Computed values

Ca<sub>2</sub>SiSe<sub>4</sub> (P2<sub>1</sub>/m, No. 11) by PBEsol → harmonic mean of the directional hole effective masses 0.463 m_0
NbNi<sub>2</sub>Al<sub>5</sub> (I4/mmm, No. 139) by HSE06 → C33 252.4 GPa, C44 110.2 GPa, Voigt-Reuss-Hill Poisson ratio ν<sub>VRH</sub> 0.228, polycrystalline longitudinal elastic wave velocity v<sub>l</sub> 7.286 km s⁻¹, S-wave velocity of the polycrystalline material 4.325 km s⁻¹, Debye temperature from elastic constants 594.3 K
C<sub>32</sub>H<sub>22</sub>CuN<sub>8</sub>O<sub>4</sub>S<sub>4</sub> (P1, No. 1), at 4 GPa by AK13 → maximum site-projected spin moment 0.358 μB
SrAu<sub>2</sub>Ga<sub>2</sub> (Fddd, No. 70) by r²SCAN → E<sub>form</sub> -0.54 eV/atom
TiAl<sub>7</sub> (Fm-3m, No. 225), +2% biaxial strain in the (001) plane by OFR2 → calculated energy gap 0.00 eV
Os2Ni9As (P4/mmm) by PET-OMat-S (machine-learned potential) → V/N 11.7 Å³ per atom
Pb<sub>8</sub>S<sub>5</sub>SeTe<sub>2</sub> (P2/m, No. 10), +4.5% uniaxial strain along [001], other dimensions held by HSE06 → calculated energy gap 0.58 eV
AgPbSeF (P4/nmm, No. 129), +2% biaxial strain in the (001) plane by r²SCAN+rVV10 → average electron effective mass 0.80 m_0
Bi2Si3O9 (P63/m) by PBEsol → V/N 13.7 Å³ per atom
AgAuZnSiSe4 (I-4) by r²SCAN → E<sub>form</sub> -0.36 eV/atom
C<sub>36</sub>H<sub>22</sub>Br<sub>3</sub>N<sub>10</sub> (P-1, No. 2) by r²SCAN+D3(BJ) → maximum site-projected spin moment 0.086 μB
Ta<sub>5</sub>WCo<sub>6</sub> (Immm, No. 71) by HSEsol (remark: doubtful: a missing or small moment may come from starting with too little spin, or none) → average DOS within approximately ±0.4 eV of the Fermi level 0.637 states/eV per atom